Calculated properties

LAK on r²SCAN geometries gives GaN:Sn (P63mc, [Sn] = 2.7×10²¹ cm⁻³, 6.25% of N sites) (non-SOC calculation, ordered array of neutral impurities, host at its undoped r2SCAN lattice constants) (remark: not checked against measurements) a theoretical first moment of the minority-spin Sn p-derived in-gap band, measured from the VBM of 1.42 eV, a theoretical lowest energy of the minority-spin Sn p-like state in the forbidden gap, measured from the valence-band maximum of 0.96 eV, a theoretical highest energy of the minority-spin Sn p-like gap state above the top of the valence band of 1.98 eV, an occupation of the minority-spin Sn p level in the band gap of 100 % and a fraction on the tin atom of the minority-spin Sn p level in the gap of 36 %.